{"formula": "ullmannite-type BiIrSe", "xc": "r²SCAN+rVV10", "formation energy [eV/atom]": -0.33}
{"formula": "Ru3IrO8", "sg": "Immm", "xc": "r2SCAN", "ratio of the second-greatest to the greatest of the three principal plasma energies": 0.98, "share of sunlight that a flat surface absorbs [%]": 57, "transmittance of daylight through a film 10 nm thick [%]": 65, "plasmonic quality −ε1/ε2 at 633 nm": 0.33, "reflectance at 633 nm [%]": 46, "contrast of the reflectance between polarisations at 633 nm [points]": 7}